DFT results

Tl₂MnBr₄Cl₂ (I4/mmm, #139); DFT-r2SCAN; highest spin magnetic moment among all atomic sites: 3.095 μ_B
Ca₂FeIr₄Ge₃ (P4̄m2, #115), Geᵢ (q = 0), 30-atom supercell, referenced to the pure elements; optPBE-vdW (remark: not the ground state; doubtful: it includes the strain energy of another functional's geometry); formation energy: 2.1 eV
Ta₃W₄Mo (P4/mmm, #123); DFT-PBEsol; density of electronic states g(E) within roughly 0.2 eV on either side of the Fermi level: 0.470 states/eV per atom; modulus of rigidity (Hill average): 111.3 GPa; isotropic Young's modulus in the Voigt–Reuss–Hill (VRH) scheme: 294.1 GPa; elastic tensor component C11: 447.6 GPa; elastic tensor component C12: 195.1 GPa; elastic tensor component C13: 181.6 GPa
LaRhGa (P4/nmm, #129), V(La) (q = 0), 24-site supercell; r²SCAN+D3(BJ)-ATM; density of electronic states g(E) within roughly 0.4 eV on either side of the Fermi level: 0.624 states/eV per atom
Sc2AsSe (R-3m), (11-20) surface, 7.6 Å film; DFT-PBEsol; density of electronic states g(E) within roughly 0.2 eV on either side of the Fermi level: 0.604 states/eV per atom
MnS₆F₂ (C2/m, #12), isolated sheet, 2-layer stack; SOGGA (remark: not the ground state); CBM depth below vacuum: 4.0 eV
Nb2IrSi2 (P4/mbm), (100) surface, 6.1 Å film; optB88-vdW; density of electronic states g(E) within roughly 0.2 eV on either side of the Fermi level: 0.669 states/eV per atom
Fe9Al15O32 (C2/m), Cl substituting for O (site 11 of 12), 1 in 32; HSE12 (remark: not the ground state); total magnetization of the cell: 36 μ_B; highest spin magnetic moment among all atomic sites: 3.667 μ_B